Calculated properties

## Ba$_{3}$GeO$_{5}$ (#140), +1.5% biaxial strain in the (001) plane
DFT-PBE results
ε$_{⊥}$ (normal to the (001) plane): -1.452 %

## 8H-SiC (P63mc), +3% biaxial strain in the (0001) plane, other dimensions held
HSE06@PBE results
theoretical bandgap: 2.6 eV
measured: unstrained SiC (8H, P63mc): band gap = 2.86 eV (indirect, exciton gap)

## Zn5S2Se2Te (I-4m2), +3% uniaxial strain along [001]
DFT-PBEsol results
remark: doubtful
ε$_{s}$: 11

## ordered Mg$_{0.375}$Zn$_{0.625}$O (#8), -2.25% biaxial strain in the (100) plane, other dimensions held
DFT-PBEsol results
hole eff. mass (directional harmonic avg.): 0.745 mₑ
ΔE vs. the undeformed cell: 12.92 meV atom⁻¹
average of the two in-plane principal stresses (tension taken as positive): -7.758 GPa

## AlBAs2 (P-6m2)
PBE+D4 results
D(E) averaged from about 0.4 eV below to about 0.4 eV above E$_{F}$: 0.373 states/eV per atom

## ordered RuGe$_{0.25}$Si$_{0.75}$ (#146), +1.5% biaxial strain in the (0001) plane
DFT-PBEsol results
lattice parameter a: 6.759 Å
unit cell dimension c: 8.183 Å
mass density: 8.636 g/cm^3
average nearest-neighbor distance: 2.407 Å
smallest first-neighbour distance of silicon: 2.406 Å
distance from Si to its farthest first-shell neighbor: 2.986 Å

## BaTiO$_{3}$ (#38), -2.4% biaxial strain in the (001) plane, other dimensions held
DFT-PBE results
theoretical direct gap E$_{g}$,dir: 2.813 eV
measured: unstrained BaTiO3 (tetragonal, P4mm): smallest direct gap = 3.13 eV (single crystal, 298 K, from k^2 extrapolation, optical absorption edge)

## HfGeN$_{2}$ (#123)
PET-MAD-S 1.6 (machine-learned potential) results
mean atomic volume: 12 Å³ per atom

## GeSi$_{2}$O$_{6}$ (#5), +1.5% uniaxial strain along [001], other dimensions held
DFT-PBEsol results
remark: doubtful
hole eff. mass (directional harmonic avg.): 3.707 mₑ

## delafossite AgInO$_{2}$ (#166)
DFT-PBE results
Voigt–Reuss–Hill shear modulus: 30.98 GPa
Young's modulus (Voigt–Reuss–Hill average): 84.90 GPa
c$_{11}$: 157.2 GPa
c$_{12}$: 64.18 GPa
c$_{13}$: 73.93 GPa

## CoCu$_{2}$ (#139)
DFT-r2SCAN results
net magnetization: 0.6 μB per atom

## HfTiN2 (P4/mmm)
revPBE results
enthalpy of formation: -1.8 eV atom⁻¹

## CsRbO (#216), -1.5% biaxial strain in the (001) plane, other dimensions held
HSE06@PBE results
theoretical bandgap: 3.2 eV

## OsSe$_{2}$ (#205)
DFT-PBEsol results
lattice parameter a: 5.943 Å
mass density: 11.02 g/cm^3
average nearest-neighbor distance: 2.469 Å
smallest first-neighbour distance of osmium: 2.469 Å
distance from Os to its farthest first-shell neighbor: 2.469 Å
measured: a = 5.946 Å (pyrite type, X-ray diffraction)

## ordered PbZr$_{0.5}$Ti$_{0.5}$O$_{3}$ (#99)
HSEsol results
theoretical bandgap: 3.4 eV

## zinc-blende GeC
DFT (LDA) results
hole eff. mass (directional harmonic avg.): 0.346 mₑ

## Sr$_{2}$RuTaO$_{6}$ (#123)
DFT (LDA) results
D(E) averaged from about 0.2 eV below to about 0.2 eV above E$_{F}$: 0.362 states/eV per atom
spin polarisation of the electronic states near the Fermi level: -11.34 %
largest atomic spin magnetic moment: 0.551 μ_B

## Ru3Ga (Fm-3m)
PET-OMat-S (machine-learned potential) results
compression modulus: 232 GPa

## PbBr$_{2}$ (#166), started as R-3m (form 2)
LDA (VWN) results
remark: doubtful: it includes the strain energy of another functional's geometry
energy per atom referenced to form 1 in space group R$\bar{3}$m: -0.560 meV atom⁻¹

## HfTiVN$_{3}$ (#156), -0.8% biaxial strain in the (10-10) plane
DFT-PBEsol results
D(E) averaged from about 0.2 eV below to about 0.2 eV above E$_{F}$: 0.475 states/eV per atom
ΔE vs. the undeformed cell: 2.343 meV atom⁻¹
average of the two in-plane principal stresses (tension taken as positive): -4.644 GPa

## TlTaO$_{4}$ (#36)
DFT-PBEsol results
remark: doubtful: it includes the strain energy of another functional's geometry
enthalpy of formation: -2.0 eV atom⁻¹

## ordered BeZnSe$_{0.5}$S$_{0.5}$Te (#156)
DFT-PBEsol results
mass density: 4.952 g/cm^3
average nearest-neighbor distance: 2.361 Å
lattice parameter a: 3.912 Å
unit cell dimension c: 13.03 Å
avg. NN distance at the Be site (4 neighbors): 2.357 Å

## Zn$_{2}$BNbAs$_{4}$ (#82)
PET-MAD-S 1.6 (machine-learned potential) results
enthalpy of formation: 0.0 eV atom⁻¹

## RhCu (#65)
WC results
D(E) averaged from about 0.2 eV below to about 0.2 eV above E$_{F}$: 1.260 states/eV per atom
⟨v$_{F}$⟩: 3.484 10⁵ m/s

## WMoZn12 (R-3m), -1.5% biaxial strain in the (0001) plane
DFT-PBEsol results
net magnetization: 0.0 μB per atom

## YBiO$_{2}$Te (#107)
MACE-MPA-0 (machine-learned potential) results
remark: without LO-TO splitting
ω$_{max}$(Γ): 423 cm⁻¹

## K2ZrWO6 (P4/mmm), -1.6% biaxial strain in the (100) plane
DFT-PBE results
theoretical bandgap: 0.0 eV

## FeB-type TiSi (Pnma), +0.75% uniaxial strain along [001]
DFT-PBE results
mean atomic volume: 15 Å³ per atom

## ordered Cd$_{2}$MnSe$_{1.5}$Te$_{1.5}$ (#6), -2.4% biaxial strain in the (001) plane
DFT-PBE results
distance from Te to its farthest first-shell neighbor: 2.829 Å
ε$_{⊥}$ (normal to the (001) plane): 2.101 %

## CuO (#131), +0.75% biaxial strain in the (001) plane
DFT-PBEsol results
theoretical bandgap: 0.0 eV

## ordered CdSn$_{0.5}$Ge$_{0.5}$O$_{3}$ (#146)
DFT-PBEsol results
mass density: 7.498 g/cm^3
average nearest-neighbor distance: 1.986 Å
lattice parameter a: 5.405 Å
unit cell dimension c: 13.45 Å
avg. NN distance at the Cd site (3 neighbors): 2.180 Å

## NaHgCl3 (Pm-3m)
PET-MAD-S 1.6 (machine-learned potential) results
mean atomic volume: 29 Å³ per atom